DFT results

According to r²SCAN+rVV10, a (111̄) slab of N₆S₅ (space group C2/c) has a surface formation energy of 0.15 J/m2.
According to DFT-r2SCAN, a (110) slab of Sn₄Te₃S (space group Pmn2₁) has a surface formation energy of 0.17 J/m2.